monoclinic hafnium oxide (P21/c, #14), Co_Hf, charge -1, spin 2, about C1 symmetry, nucleus: Hf with 7 O at 2.04 to 2.26 Å, 3.81 Å from the atom with the most spin / PBEsol on HSE06 geometries / Voronoi atomic spin population ρ: 0.012 electrons
beta-Si3N4 (P63/m), P on Si's site, charge 0, spin 1/2, about C1 symmetry, nucleus: Si with 4 N at 1.73 Å, 4.9 Å from the atom with the most spin / PBEsol on HSE06 geometries (remark: this charge is never the stable one) / Voronoi atomic spin population ρ: 0.011 electrons
silicon-I, N_Si-Au_Si complex, charge +1, spin 1/2, about C1 symmetry, nucleus: Si with 4 Si at 2.32 to 2.36 Å, 6.09 Å from the atom with the most spin / PBEsol on HSE06 geometries / Voronoi atomic spin population ρ: 0.039 electrons
4H-silicon carbide (P63mc, #186), H_i-V_Si complex, 4H polytype, charge 0, spin 3/2, on the hexagonal site of Si, about C3v symmetry, nucleus: C with 3 Si at 1.84 to 1.85 Å, with the most spin, mean of 3 alike / r²SCAN on HSE06 geometries (remark: a state with opposed spins is lower; not HSE06's ground state) / Voronoi atomic spin population ρ: 0.730 electrons
wurtzite gallium nitride, V_N-Fe_Ga complex, charge +2, spin 2, about Cs symmetry, nucleus: Ga with 4 N at 1.94 to 1.96 Å, 3.2 Å from the atom with the most spin, mean of 2 alike / HSE / Voronoi atomic spin population ρ: 0.010 electrons / atomic s spin population ρs (PAW sphere): 0.003 electrons / local p-channel spin population (PAW-sphere projection): 0.006 electrons / d-projected spin magnetization within the atom's PAW sphere: 0.003 electrons
bixbyite indium oxide, Fe_In, charge +1, spin 2, on the In site with 6 O at a mean 2.19 Å, about C2 symmetry, nucleus: In with 6 O at 2.12 to 2.29 Å, 3.33 Å from the atom with the most spin, mean of 2 alike / r²SCAN on HSE06 geometries / Voronoi atomic spin population ρ: 0.005 electrons
α-quartz silica (P3221, #154), F_O-F_O complex, charge -1, spin 1/2, about C1 symmetry, nucleus: Si with 3 O at 1.65 to 1.68 Å and 1 Si at 2.35 Å, 2.35 Å from the atom with the most spin / HSE (remark: this charge is never the stable one) / Voronoi atomic spin population ρ: 0.237 electrons / atomic s spin population ρs (PAW sphere): 0.056 electrons / local p-channel spin population (PAW-sphere projection): 0.055 electrons / d-projected spin magnetization within the atom's PAW sphere: 0.010 electrons
alpha-Al2O3 (R-3c), Y on Al's site, charge +1, spin 1/2, about C1 symmetry, nucleus: Y with 8 O at 2.06 to 3.07 Å, part of the defect, 4.19 Å from the atom with the most spin / DD-PBE0 on HSE06 geometries / Voronoi atomic spin population ρ: 0.006 electrons
ordered Hf0.5Zr0.5O2 (Pc, #7), La_Hf, polar orthorhombic phase, Hf and Zr in alternate (001) planes, charge +1, spin 1, about C1 symmetry, nucleus: Hf with 7 O at 2.02 to 2.25 Å, 7.2 Å from the atom with the most spin / PBEsol on HSE06 geometries (remark: a lower, rearranged state exists; the defect's images may have set the spin's place) / Voronoi atomic spin population ρ: -0.008 electrons
rutile titanium dioxide (P42/mnm, #136), Fe_Ti, charge +1, spin 3/2, about C2v symmetry, nucleus: Fe with 6 O at 1.77 to 2.04 Å, part of the defect and with the most spin / r²SCAN on HSE06 geometries (remark: this charge is never the stable one; the ground state is unsure) / Voronoi atomic spin population ρ: 2.487 electrons
zinc-blende InP (F-43m), vacancy of In, charge -1, spin 1, about C2v symmetry, nucleus: In with 4 P at 2.53 to 2.59 Å, 4.86 Å from the atom with the most spin, mean of 4 alike / r²SCAN on HSE06 geometries (remark: a lower, rearranged state exists; the ground state is unsure) / Voronoi atomic spin population ρ: 0.008 electrons
zinc blende gallium arsenide, V_Ga-V_As complex, charge +1, spin 1/2, about Cs symmetry, nucleus: Ga with 4 As at 2.44 to 2.48 Å, 2.45 Å from the atom with the most spin, mean of 2 alike / DD-PBE0 on HSE06 geometries (remark: sensitive to the k-mesh) / Voronoi atomic spin population ρ: 0.022 electrons